Computed values

1. Pt₂Cu₃Al₄ (space group P2/m, monoclinic), neutral B at an interstitial site, 36-atom cell, from the pure elements: HSE (remark: doubtful: it includes the strain energy of another functional's geometry) formation enthalpy 0.92 eV
2. MgTi₂Mo(110) slab (space group P4/mmm, tetragonal), 4.5 Å film: PET-OMAD-S (machine-learned potential) surface energy γ 1.64 J/m^2
3. Al6P3As2Sb (space group Cm), neutral As-on-P antisite (site 2 of 3), 72-atom cell: HSE computed largest gap near EF 1.458 eV, computed E_LUMO − E_HOMO 1.458 eV
4. MgZrRuRh (space group F-43m), (110) surface, 6.7 Å film: r2SCAN+D3(BJ)-ATM (remark: doubtful: it includes the strain energy of another functional's geometry) surface energy γ 2.23 J/m^2